Zn₄SnGeSi₂N₈ (space group P1); PBE; crystal density 5.533 g/cc; nearest-neighbor distance averaged over all atoms 1.873 Å; cell length a 5.232 Å; lattice parameter b 5.483 Å; cell length c 6.497 Å; average distance d_avg from Ge to the 4 nearest atoms 1.880 Å
Sr₂CuO₃ (distrontium cuprate) (space group Immm), Y on the Sr site (YSr), Y doping level: 25%; PBE; cell length a 3.482 Å; lattice parameter b 3.908 Å; cell length c 13.02 Å; ⟨d⟩ from the doped site to its 7 NNs 2.504 Å; volume change per atom -1.305 %
HfTiO₄ (hafnium titanate) (space group Pc), (010) surface plane, film 5.3 angstroms in thickness; PBEsol; z_max − z_min of the slab's atomic positions 4.372 Å
YCl (yttrium monochloride), S on the Cl site (SCl) in a sheet, S doping level: 5.56%; LDA (remark: doubtful); WF 4.76 eV
Hf₂CoAuSn₂ (space group R3m), (112̄0) surface plane, film 4.4 angstroms in thickness; LDA; EA 4.04 eV
InBi (indium bismuthide) (space group P6₃/mmc), (101̄0) surface plane, film 10.8 angstroms in thickness; PBEsol; surface energy 0.39 J/m²
AlCl3 (space group C2/m), sheet, 2 layers; PET-OMat-S+D3(BJ) (machine-learned potential); energy of cleavage 0.19 J/m²
HfMoN₂ (space group P6̄m2); PBE (remark: doubtful: it includes the strain energy of another functional's geometry); heat of formation -1.01 eV atom⁻¹